First-principles data

Task: estimate the HISS result for substitutional chlorine (ClC) in cubic diamond (C) (spin state with total moment 2 μB for defect charge -1 and 1 μB for defect charge -2).
Answer: ΔQ (-1/-2) 0.56 amu^½ Å and peak atomic displacement for the -1/-2 charge-state pair 0.07 Å

Task: estimate the HSE06 ΔSCF on r2SCAN+rVV10 geometries result for an O atom (bonded to C, and to Hf of the surface; one of 2 alike) of intact adsorbed Mo(CO)6 on fluorinated monoclinic HfO2(001) with 7.6 × 10¹⁴ bridging F atoms/cm² (at a coverage of 0.95/nm²) (remark: its lab check passed, but had no case like this; one of several forms of this termination; the surface is metastable, as it has a lower form).
Answer: O 1s binding energy (referenced to the vacuum level of the adsorbate-free surface, calibrated to one measured line) 539.91 eV and E_B(O 1s) − E_B(substrate O 1s) 3.43 eV

Q: What does transition-state theory on r2SCAN+rVV10 give for the etch step (*O)3Si(OH) + HF(g) + NH3(g) → (*O)3SiF + H2O(g) + NH3(g) (HF replacing OH, with NH3 as the proton's relay) on trimethylsilylated amorphous SiO2 (2.1 OSi(CH3)3 nm⁻², 2.1 OH nm⁻²) (surface Si with pre-reaction bonds to O of 1.60, 1.61, 1.62 and 1.65 Å, of which the 1.62 Å one breaks, lateral cell area 1.45 nm²) (remark: this method missed its lab check on barriers; a proton is already shared or passed in the adsorbed state; one patch of a glass that a learned potential made; one site of one small amorphous model; the products lie above the transition state)?
A: The common logarithm of the rate coefficient in s⁻¹ for crossing the barrier from the adsorbed state at 25 °C is -5.0, the common logarithm of the rate coefficient in s⁻¹ for crossing the barrier from the adsorbed state at 250 °C is 2.6 and the common logarithm of the rate coefficient in s⁻¹ for crossing the barrier from the adsorbed state at 600 °C is 6.7.

Task: estimate the r2SCAN+rVV10 result for 1L-Ga2Te3 (α-In2Se3 type) (centred-middle-anion AbCaB structure with octahedral metals, clamped to the polar lattice) (remark: not checked against measurements; the gap closes away from the polar form, so it's sensitive to the k-mesh; the polar form is unstable).
Answer: relative energy with respect to the polar structure 421.08 meV per 5-atom cell

Task: estimate the binary-encounter-Bethe (BEB) theory on Hartree-Fock orbitals with an ωB97M-V threshold result for gaseous GaHEt (name: ethylhydridogallium) (remark: this method missed its lab check).
Answer: maximum of the total ionization cross section σ_ion(E) for electron collisions 9.47 Å²

Q: What does LAK ΔSCF on r2SCAN geometries give for a Ga atom (with a share of the trapped electrons; neighbours O at 1.88, 1.89 and 2.01 Å; nearest metal In at 2.80 Å; 1.45 Å from the defect) at an O vacancy (charge 0; the missing O was bonded to 2 In, 1 Ga and 1 Zn; nearest metals Ga at 1.4 Å, In at 2.0 Å, In at 2.2 Å, Zn at 2.6 Å and Ga at 3.2 Å) in In-Ga-Zn oxide (amorphous, 3:1:1 metal atomic ratio) (remark: not checked against measurements; a learned potential made the glass; it may ionize in a larger cell)?
A: The Ga 2p core-level binding energy shift relative to the Ga average in the defect-free film is -0.69 eV.

Task: estimate the HSE result for Ge on Si's site next to interstitial H in beta-Si3N4 (P63/m) (net spin 1 μB at charge 0 and 0 μB at charge -1) (remark: it has rearranged away from the named sites; one charge is never the lowest (negative U); such energies were too low in their lab check).
Answer: E_em for electron capture at q = 0 (vertical, if radiative) 2.26 eV, vertical photoionization energy for electron emission from charge state -1 4.46 eV, E_em^vert (h⁺ capture, initial q = -1) 1.31 eV and vertical optical transition energy for hole ionization at q = 0 3.51 eV

Task: estimate the ωB97M-V/SMD//B3LYP-D4 result for the cleavage of the Si–O bond by aqueous F⁻ in the Si(OSiH3)2F-OSiH3 cluster model of SiO2 (extra explicit waters: 3, etchant: 1 M, mechanism: associative) (remark: this method missed its lab check; rough, as its top isn't a saddle).
Answer: log10 of the Eyring rate constant per bond (s⁻¹) at 25 °C and 1 M etchant 0.0 and dilute-limit log k at 25 °C (k = second-order Eyring rate constant per bond in M⁻¹ s⁻¹) 0.0

Q: What does r²SCAN give for an ordered alloy with Ni on 1 of 16 Cu sites in Cu (Fm-3m) (neutral Im-3m Cu15Ni cell, [110] uniaxial tensile loading, all other stresses relaxed to zero)?
A: The bond length d of the most stretched Cu–Cu pair at a tensile strain of 8.8% is 2.757 Å and the bond length d of the most stretched Cu–Cu pair at a tensile strain of 10% is 2.788 Å.

Q: What does B3LYP-D4/C-PCM give for the aqueous cleavage of the Si-N bond of Si(CH3)3-NHSiH3 (a cluster model of SiCN) by HF with H3PO4 (3 further explicit waters, etchant at 1 mol/L, its parts already together, direct path with no adduct) (remark: this method missed its lab check; a lower path may exist; ωB97M-V's Si-N barriers are far below those from measured etch rates)?
A: The G(top) − G(bottom) at 25 °C for the two points that set the ωB97M-V barrier is 38.5 kJ mol⁻¹.

Q: What does BEEF-vdW on rev-vdW-DF2 geometries give for an ordered monolayer of the carboxylic acid C12H24O2 (R-COOH → RCOO* + ½ H2, R = undecyl) on clean iridium (111) surface (molecules packed at 5.24 per nm², 1 to a cell) (remark: this kind of calculation missed its lab check; such changes were mostly too negative)?
A: The coating-induced work function change is -2.11 eV.

Task: estimate the r²SCAN result for the oxygen–carbon complex (O(i)–C(Ge)) in diamond-cubic Ge (Fd-3m) (at the measured lattice, charge 0, Cs symmetry, atom: the defect's C, with 4 Ge as neighbours).
Answer: on-site force constant along the stiffest axis (all other atoms fixed) 15.7 eV/Å², middle eigenvalue of the on-site force-constant matrix with all other atoms held fixed 11.8 eV/Å² and self-force constant along the softest principal axis with the rest of the lattice frozen 9.93 eV/Å²

Q: What does PBEsol + defect scattering theory give for an added Y atom in Al2Y (Fd-3m) (occupying an Al site after displacing its Al atom) (remark: not checked against measurements; less reliable, as a host atom has left its site)?
A: The residual resistivity increase per at.% of defects, dilute limit is 70.9 μΩ cm per at.%.

Task: estimate the r2SCAN+rVV10//rev-vdW-DF2 result for an adlayer of CH3 on Al-terminated D023-ZrAl3(110) (1.47 nm² cell) (remark: not checked against measurements; the surface itself rearranges).
Answer: mean energy of adsorption per adsorbed species at 6.8 nm⁻² (more negative = stronger binding, zero = unbound) -1.90 eV and mean energy of adsorption per adsorbed species at 10.2 nm⁻² (more negative = stronger binding, zero = unbound) -1.75 eV

Task: estimate the r2SCAN-D4/SMD//B3LYP-D4 result for the wet-etch step in which water cleaves the Ti-O bond of TiF3-OSi(OH)3 (cluster model of Ti silicate) (hydrolysis pathway, in pure water, 3 extra water molecules treated explicitly) (remark: this method missed its lab check; rough, as its top isn't a saddle; the metal has fewer neighbors than in many solids, so may react far more easily than its film; the metal may hold too few waters; ωB97M-V's barriers on metals are below measured ones; forms with a further bridge, which can be much lower, were left out).
Answer: Gibbs free energy of activation ΔG‡ at 25 °C for the greatest climb from the reactants or any previously reached minimum 39.2 kJ mol⁻¹ and log10 of the per-bond transition state theory rate in s⁻¹ at 25 °C in pure H2O 5.9

Q: What does HSE06-D3(BJ)//r2SCAN+rVV10 give for the etch step NF3(g) → F (on 1 Zn) + NF2 (on 1 S) (NF3 breaking its N-F bond) on bare zinc-blende ZnS(110) (1.22 nm² cell) (remark: not checked against measurements)?
A: The binding energy of the reactant on the surface before reaction (negative if bound) is -0.22 eV and the ΔE_rxn (separated reactants → product) is -0.10 eV.

Task: estimate the optB88-vdW//rev-vdW-DF2 result for the reaction HfCp(NH)Cl3* → HfCpCl3* + NH* on Hf/N-terminated HfN(100) (remark: this method puts whole depositions too far uphill).
Answer: reaction energy with each species adsorbed separately 1.39 eV

Task: estimate the r²SCAN result for the vacancy–phosphorus complex (VC–PC) in 4H-SiC (h and k C sites, moment 1 μB for q = +2 and 0 μB for q = +1, metastable structure for q = +2) (remark: from an extrapolated curve; such barriers missed their lab check, and real ones can be far lower).
Answer: classical electron-capture energy barrier from the crossing of the configuration-coordinate curves, initial charge +2 1.65 eV

Q: What does rev-vdW-DF2 give for the reaction AlH3(N(CH3)3)* → AlH3* + N(CH3)3* on Al-terminated θ-CuAl2(001) precovered with 21.9 Cu per nm² (lateral cell area: 1.46 nm²) (remark: the layer has a lower arrangement that the search missed; the surface itself rearranges; counts from the reactant's rearranged layer; the layer is metastable)?
A: The Al-N bond length in the transition state (breaking bond) is 3.03 Å, the ν_imag of the transition state (magnitude, slab frozen) is 68 1/cm, the q_Bader(ads) at the TS is 0.25 e and the zero-point energy correction to the forward activation energy is -0.07 eV.

Task: estimate the optB88-vdW on rev-vdW-DF2 geometries result for an ordered monolayer of the phosphonic acid C11H26NO3P (R-PO(OH)2 → RPO3H* + ½ H2, R = 11-aminoundecyl) on clean gold (111) surface (molecules packed at 3.92 per nm², 2 to a cell) (remark: not checked against measurements; noisy by about 0.05 eV; without the herringbone reconstruction).
Answer: WF of the uncoated surface 5.51 eV

Q: What does GGA-PBEsol give for randomly placed interstitial O atoms in TiSi2 (Cmcm) (3.0 per 100 lattice sites, begun on the site that a later DFT search found)?
A: The minimum interatomic distance r_min for O-O pairs is 2.49 Å, the d_min(O–Ti) is 2.02 Å, the d_min(O–Si) is 1.70 Å, the minimum interatomic distance r_min for Ti-Ti pairs is 3.11 Å, the d_min(Ti–Si) is 2.44 Å and the minimum interatomic distance r_min for Si-Si pairs is 2.31 Å.

Q: What does r²SCAN give for an O atom (bonded to 1 In, 1 Ga and 1 Zn; 3.31 Å from the defect) at an O vacancy with one H 2.1 Å away (charge -1; as H on metal; the missing O was bonded to 2 In, 1 Ga and 1 Zn; the metals nearest to the vacant site are In at 1.3 Å, In at 2.1 Å, Ga at 2.3 Å, Zn at 2.7 Å and Ga at 3.4 Å) in amorphous InGaZnO4 (cooled at 3 K/ps) (remark: such values missed their lab check; a learned potential made the glass; metals trap two of the electrons, and in HSE06 such forms are almost never as stable as charge +1)?
A: The C_Q(¹⁷O) is 4.26 MHz and the EFG asymmetry parameter η is 0.45.

Q: What does ωB97M-V/SMD//B3LYP-D4 give for the reaction of aqueous OH⁻ and N(CH3)4⁺ with Si(SiH3)2(OH)-H that breaks its Si-H bond (a cluster representing silicon) (with 3 extra water molecules treated explicitly, 1 mol L⁻¹ preassembled etchant, via an associative pathway) (remark: this method missed its lab check)?
A: The reactant-complex free energy at 25 °C, referenced to the free reactants is -21.2 kJ mol⁻¹, the first transition-state free energy with respect to infinitely separated reactants (silicon–oxygen bond formation and hydrogen transfer, 25 °C) is 27.1 kJ mol⁻¹, the free-energy difference at 25 °C (first intermediate, an adduct, minus separated reactants) is 2.1 kJ mol⁻¹, the second-intermediate free energy referenced to the free reactants (bond broken, entering group bonded to the centre, 25 °C) is 16.3 kJ mol⁻¹ and the Gibbs free energy change from the separated reactants to the product complex at 25 °C is -96.9 kJ mol⁻¹.

Q: What does HSE06 on r2SCAN geometries give for an O atom (bonded to 2 Ga and 2 Zn at 1.89 to 2.18 Å) in In-Ga-Zn oxide (amorphous, 1:3:6 metal atomic ratio) (quenched structure 6, no defects) (remark: such values missed their lab check; a learned potential made the glass)?
A: The C_Q(¹⁷O) is -1.79 MHz.

Task: estimate the r2SCAN on HSE06 geometries result for the oxygen–yttrium complex (O(i)–Y(La)) in hexagonal La2O3 (P-3m1) (charge -1, spin 1/2, about Cs symmetry, nucleus: O with 4 La at 2.28 to 2.44 Å and 1 O at 2.51 Å, 2.51 Å from the atom with the most spin) (remark: this charge is never the stable one; in a test radical the isotropic part was over 25% off the all-electron value).
Answer: ¹⁷O A_iso -7.84 MHz and A_dip(¹⁷O) (A∥ = A_iso + 2A_dip) -5.22 MHz

Q: What does r²SCAN give for an In atom (bonded to 6 O at 2.09 to 2.36 Å) in amorphous In-Ga-Zn oxide (In:Ga:Zn = 3:2:1) (defect-free, quenched sample 4) (remark: such values missed their lab check, which had only other elements; a learned potential made the glass)?
A: The C_Q (e²qQ/h) of ¹¹⁵In is 318 MHz and the EFG asymmetry parameter η is 0.48.

Task: estimate the harmonic transition-state theory on RPBE//rev-vdW-DF2 result for the reaction [CH3][N]1[SiH]2[N]([CH3])[C]12[CH3]* → cyclo[C(CH3)(NCH3)N(CH3)SiH]* on Ni/Si-terminated NiSi(010) (axes b < a < c) (remark: it probably has a faster way to split; further bonds break past the saddle).
Answer: base-10 logarithm of the reverse reaction rate constant in s⁻¹ at 300 °C 13.1 and log10 of the reactive uptake coefficient per gas-surface collision at T = 300 °C 0.0

Task: estimate the DD-PBE0 result for Si self-diffusion along the Σ19 (331)[1-10] symmetric tilt grain boundary in diamond-cubic Si (charge 0) (remark: not checked against measurements; not relaxed in its magnetic state).
Answer: E_m of the Si vacancy along [1-10] 1.05 eV

Task: estimate the B3LYP-D4/C-PCM result for the second intermediate in the aqueous cleavage of the Si-C bond of SiF3-CH2Si(OH)3 (a cluster model of SiC or SiCO) by F⁻ (3 further explicit waters, etchant at 1 mol/L, associative path; at this point: adduct).
Answer: distance between the central Si and the leaving C 1.934 Å, d(Si–O) of the new bond 1.978 Å and new bond–leaving group bond angle 89 deg

Q: What does rev-vdW-DF2 on r2SCAN+rVV10 geometries give for the reaction Si-O + HBr → Si-Br + H-O of one molecule with one Si-O bond in amorphous SiO2 containing one OH for every six silicon atoms (simulated as Si36O75H6) (for one 1.61 Å Si–O bond selected for low product energy, attacked Si coordinated by 4 O, leaving O by 2 Si, Si–O–Si angle 141°) (remark: the same calculation in r2SCAN+rVV10 missed its lab check on reaction energies; the glass is a bond-switching model)?
A: The Δ_rE relative to the infinitely separated molecule and glass, negative if exoergic is -0.20 eV.

Q: What does ωB97M-V//ωB97X-D3(BJ) give for the gas-phase dissociative ionization e⁻ + ZrF2(NMe2)2 → ZrF2(NMe2) + NMe2⁺ (rearranged) + 2 e⁻ (remark: not checked against measurements)?
A: The thermochemical onset at 0 K is 9.50 eV.

Q: What does rev-vdW-DF2 on r2SCAN+rVV10 geometries give for one HF molecule in organosilicate glass (SiCOH) with 25% of its bridges as Si-CH2-Si (Si32C16O48H32 model) (at one cell's bottleneck, in a ring of 11 Si, 5 C and 6 O atoms, centred 1.52 Å from the nearest atom of the undisturbed glass, closest contact F to H 2.17 Å) (remark: not checked against measurements; the glass is a bond-switching model)?
A: The activation energy for permeation, from the gas phase to the top of the easiest path through the glass is -0.04 eV and the E_TS − E_min for diffusion (TS: highest point of the easiest path through the glass, min: lowest-energy site) is 0.50 eV.